Calculated properties

* Ni-for-Ru substitution at the Σ9 (221)[1-10] STGB of CsCl-type RuAl, most open Ru substitutional site, solute coverage 1/0.80 nm⁻²: r2SCAN (remark: not checked against measurements) energy change on moving the solute from a substitutional site in bulk RuAl to the segregation site 0.46 eV
* Ti substituting for Al at the RuAl(110)/N-terminated TiN(111) coincidence interface, area per solute 1.64 nm², supercell with 13:21 surface cells, rotation angle 11.3°, in-plane strains in TiN of 1.7% and -1.2%: RPBE (remark: not checked against measurements; an idealized interface, with no sites tried inside the TiN) segregation energy at the most stable site, relative to a substitutional site in bulk RuAl (negative = favorable segregation) -0.76 eV